{"compound": "ordered Mg0.6Cd0.4O", "space_group": "No. 139", "system": "under biaxial strain of +2.4% in the (100) plane, other dimensions fixed", "method": "GGA-PBEsol", "mean distance to the nearest neighbour [Å]": 2.192, "shortest distance from Mg to its first shell of neighbours [Å]": 2.078, "longest distance from Mg to its first shell of neighbours [Å]": 2.333}
{"compound": "FeIr", "space_group": "R-3m", "system": "+3% biaxial strain in the (0001) plane, other dimensions held", "method": "GGA-PBEsol", "mean distance to the nearest neighbour [Å]": 2.629, "shortest distance from Fe to its first shell of neighbours [Å]": 2.629, "longest distance from Fe to its first shell of neighbours [Å]": 2.731}
{"compound": "PbGeSSe", "space_group": "No. 31", "system": "shear strain of +4.5% between the [001] and [100] directions", "method": "GGA-PBEsol", "mean distance to the nearest neighbour [Å]": 2.669, "shortest distance from Pb to its first shell of neighbours [Å]": 2.804, "longest distance from Pb to its first shell of neighbours [Å]": 3.151}
{"compound": "Pd3Co5Si8", "space_group": "Cm", "system": "+3% uniaxial strain along [100], other dimensions held", "method": "GGA-PBE", "mean distance to the nearest neighbour [Å]": 2.324, "shortest distance from Si to its first shell of neighbours [Å]": 2.261, "longest distance from Si to its first shell of neighbours [Å]": 2.717}
{"compound": "RuCoIr2Si8", "space_group": "P2/m", "system": "on the lattice of RuCoNi2Si8", "method": "GGA-PBE", "mean distance to the nearest neighbour [Å]": 2.302, "mean distance from the Ir site to its 8 nearest neighbours [Å]": 2.410}
{"compound": "HfSiTe", "system": "sheet, strained +2% along both in-plane axes", "method": "r²SCAN", "mean distance to the nearest neighbour [Å]": 2.793, "height between the outermost atoms [Å]": 6.856, "shortest distance from Hf to its first shell of neighbours [Å]": 2.788, "longest distance from Hf to its first shell of neighbours [Å]": 2.958}
{"compound": "2H-Ge", "system": "under biaxial strain of +3.6% in the (10-10) plane, other dimensions fixed", "method": "GGA-PBEsol", "mean distance to the nearest neighbour [Å]": 2.488, "shortest distance from Ge to its first shell of neighbours [Å]": 2.488, "longest distance from Ge to its first shell of neighbours [Å]": 2.547}
{"compound": "InTiO3", "space_group": "No. 221", "system": "cell parameters taken from LaTiO3", "method": "GGA-PBE", "mean distance to the nearest neighbour [Å]": 2.141, "mean distance from the In site to its 12 nearest neighbours [Å]": 2.797}